First-principles data

We ran PBE on a (010)-oriented surface of Hf₂Ti₇ intermetallic (space group Amm2) (20.4 Å thin film) (remark: doubtful: it includes the strain energy of another functional's geometry) and found that its surface energy σ is 2.09 J/m².
When chalcopyrite lithium indium ditelluride (space group I-42d) is calculated with MACE-MPA-0+D3(BJ) (machine-learned potential), the atomic volume is 31.6 Å^3/atom.
When a Zn atom occupying a Mg lattice site (ZnMg) (next to 10 Mg and 2 Pb) in Mg₅Pb intermetallic (space group P-62m) (1 of 30 replaced) is calculated with PBEsol, the N(E) within ~0.4 eV of EF is 0.418 states/eV per atom.
When TiNbAl₆ intermetallic (space group C2/m) is calculated with LDA, the N(E) within ~0.4 eV of EF is 0.316 states/eV per atom.